First-principles data

1. 4H-SiC (P63mc) with Te on 6.25% of the Si sites (3.0×10²¹ cm⁻³), periodic array of neutral dopants, site beside 4 C (quasi-cubic), at the undoped r2SCAN lattice, site symmetry m, no spin-orbit coupling: HSE06 on r2SCAN geometries (remark: not checked against measurements; its carriers are neither clearly free nor bound) total magnetic moment per dopant 0.12 Bohr magnetons, Te magnetic moment 0.03 Bohr magnetons, local magnetic moment on the neighbors of Te 0.04 Bohr magnetons
2. clean (110) surface of tungsten, reaction HfCp(NMe2)3 → C11H22HfN3* + H* (by C-H scission; HfCp(NMe2)3 = (cyclopentadienyl)tris(dimethylamido)hafnium) at a full inhibitor layer of acetylacetone (enol) (bound by Hacac → C5H7O2* + ½ H2; 2.7 per nm²), less one molecule per cell,, 1.48 nm² supercell, gas pressure 10 Pa: transition-state theory on rev-vdW-DF2//r2SCAN+rVV10 (remark: not checked against measurements; with estimated vibrations) Arrhenius activation energy for reaction from the adsorbed state (250 °C) 1.10 eV, lg(k/s⁻¹) for the reaction starting from the adsorbed state, 250 °C 2.5, log10(k_rev/s⁻¹) at 250 °C 3.2, log10 of the probability of reaction per gas-surface collision at 250 °C -3.0
3. hydroxylated α-cristobalite SiO2(101) with 4.9 single silanols per nm², reaction O-SiH2(NEt2)* → O-SiH2(NHEt)* + CH2=CH2 (alkene elimination; following O-H* + SiH2(NEt2)2 → O-SiH2(NEt2)* + HNEt2; the grafted Si is bonded to one O of the surface), periodic surface cell, 1.63 nm²: transition-state theory on r2SCAN+rVV10 (remark: not checked against measurements) base-10 logarithm of the barrier-crossing rate constant in s⁻¹ at 100 °C -12.8, base-10 logarithm of the barrier-crossing rate constant in s⁻¹ at 200 °C -7.3, base-10 logarithm of the barrier-crossing rate constant in s⁻¹ at 300 °C -3.8, base-10 logarithm of the barrier-crossing rate constant in s⁻¹ at 400 °C -1.3
4. amorphous InGaZnO_x (In/Ga/Zn molar ratio 3/1/2), Ga atom (bonded to 4 O at 1.81 to 1.88 Å) (the higher in coupling of 2 such), pristine, quenched model 7: r2SCAN meta-GGA (remark: such values missed their lab check; a learned potential made the glass) NQCC C_Q for Ga-71 13.3 MHz, ηQ 0.82